DFT results

Calculations on a neutral Sb vacancy (site 3 of 4) in Sb8Se3 [C2/m] (44-atom cell) with rVV10 yield a density of states within about 0.4 eV of the Fermi level of 0.280 states/eV per atom.
With DFT-LDA, we obtain for a Te substitutional on Br in a sheet of YFBr2 (1/18 substitution) an ionization potential of 6.58 eV.
Calculations on a neutral vacancy on the P sublattice in BaCa2P2 [P-3m1] (45-atom supercell) with PBEsol+D3(BJ) yield a computed widest gap near the Fermi level of 0.768 eV and a computed gap between filled and empty levels of 0.000 eV.
Calculations on the (100) surface of Rh3CuGa4 [I4/mmm] (4.0 Å thick film) with DFT (PBEsol) yield a mean distance to the nearest neighbour of 2.478 Å, a distance between the film's outermost nuclei of 2.659 Å and a shortest distance between two atoms of 2.408 Å.
With hybrid DFT (HSE06), we obtain for the (10-10) surface of hexagonal Cr2N (8.2 Å thick film) a density of states within about 0.2 eV of the Fermi level of 0.421 states/eV per atom.
Calculations on BeZnHg3Te5 [Pm] with DFT (r2SCAN) yield a density of 6.945 g/cm³, a mean distance to the nearest neighbour of 2.657 Å, a lattice constant a of 7.714 Å, a lattice constant b of 4.456 Å, a lattice constant c of 18.47 Å and a β of the conventional cell of 98.12 °.
Calculations on a neutral vacancy on the Zn sublattice in Zr3ZnIn2 [P4/mmm] (relative to the pure elements, supercell of 24 atoms) with MACE-MPA-0 (machine-learned potential) yield a formation energy of 1.87 eV.
Calculations on the (11-20) surface of LiCrSe2 [R-3m] (14.6 Å thick film) with DFT (PBEsol) yield a net magnetic moment of 0.75 μB per atom.
With DFT (PBEsol), we obtain for Nb substituting for Te in Fr4TeO5 [I4] (1 in 4) (remark: doubtful: the cell's symmetry or starting geometry may have kept it from a lower structure) a largest spin moment on one atom of 0.236 μB.
Calculations on RbKPtTe2 [Imm2] with r2SCAN+rVV10 yield a mean electron effective mass of 0.42 electron masses.
With BEEF-vdW, we obtain for a neutral Cu-on-Si antisite in Sc3Cu4Si2 [P-62m] (27-atom cell) a density of states within about 0.4 eV of the Fermi level of 0.614 states/eV per atom.
Calculations on a nanosheet of SnGeSTe [Pm] (1-layer-thick film) with rVV10 yield a hole mass (harmonic mean over directions) of 0.125 m_e.